Computed values

At the r2SCAN level, an O vacancy near the interface of amorphous La2O3 on amorphous HfO2 (3.2 Å into the amorphous HfO2 from interface 1, at a site bonded to 4 Hf) (remark: one site in one model; one charge is only metastable; the glass itself may hold the carrier; the defect moves or rebonds away from this site; not converged with the cell's size; a lower structure may be missing; the same calculation in HSE06 missed its lab check) shows an ε(+2/+1) − E_VBM, a-La₂O₃ of 3.78 eV.